Simulation summary

[hybrid DFT (HSE06)] m-hafnium oxide, complex formed by interstitial O and a H interstitial defect, charge 0, spin 1/2, about C1 symmetry, nucleus: Hf with 8 O at 2.09 to 2.38 Å, 2.19 Å from the atom with the most spin (remark: this charge is never the stable one; the isotropic part lacks core polarization): smallest-magnitude principal value of the ¹⁷⁷Hf hyperfine tensor = -14.7 MHz, ¹⁷⁷Hf HFC principal value A_ii (second largest in magnitude) = -15.0 MHz, largest-magnitude principal value of the ¹⁷⁷Hf hyperfine tensor = -16.7 MHz